First-principles data

compound  case  functional  remark  O 1s binding energy shift in the initial-state approximation, relative to the O mean in the pristine film [eV]  O 1s BE shift (initial state only, same atom, defective minus pristine) [eV]
amorphous InGaZnO4  O atom (bonded to 1 In, 1 Ga and 1 Zn; 2.85 Å from the defect) at an O vacancy holding two H (charge +2; as one H on metal and a hydroxyl; the missing O was bonded to 2 In, 1 Ga and 1 Zn; nearest metals In at 2.0 Å, Zn at 2.1 Å, Ga at 2.3 Å, In at 2.8 Å and Zn at 3.2 Å)  r2SCAN  not checked against measurements; a learned potential made the glass; without the cell's charged background, about 0.2 eV higher per unit of positive charge; with the core hole its sign may differ  -0.17  0.08